First-principles data

Compound	Space group	Theory	Bulk elastic modulus [GPa]
IrGa2	Fm-3m	r²SCAN+rVV10	158
Re3C	R-3c, rhombohedral	DFT-r2SCAN	391
Cu3ScGa2O6	C2/m, monoclinic	r²SCAN+U	161
CaCdO2	R-3m, rhombohedral	r²SCAN+rVV10	135
Ag2GeO3	P212121	DFT-r2SCAN	89
ScTi2N3	Immm, orthorhombic	DFT-PBEsol	270
Lu3Fe2Si3	Cmcm, orthorhombic	DFT-r2SCAN	103
GdSiBO5	P21/c	DFT-r2SCAN	143
Y2AlTe2Cl5	C2/m, monoclinic	DFT-r2SCAN	10
AgBi8Cu7O8S8	P-4m2	r²SCAN+rVV10	99
LaCoBN	P4/nmm	DFT-r2SCAN	172
BiInO3	R3c	r²SCAN+rVV10	102
Li3MgV4Co5Ge5	Imm2	r²SCAN+rVV10	161
BaMoO2F	P4/mmm	r²SCAN+U	135
TiMoB4	Immm, orthorhombic	DFT-r2SCAN	292
BiMgSeI3	P3m1, trigonal	r²SCAN+rVV10	20